First-principles data

optB88-vdW//r2SCAN+rVV10 run on OH-terminated amorphous SiO₂ (4.1 OH nm⁻²), RuO4 adsorbed on a full inhibitor layer of 2,2,6,6-tetramethyl-3,5-heptanedione (enol) (bound by Hthd + OH* → C11H19O2* + H2O; 1.4 per nm²), in-plane cell area 1.45 nm² (remark: not checked against measurements; one patch of a glass that a learned potential made; the reference layer relaxed to a lower form; the slab has a lower form) finished: ΔE_ads for the molecularly adsorbed state (negative = stable) = -0.54 eV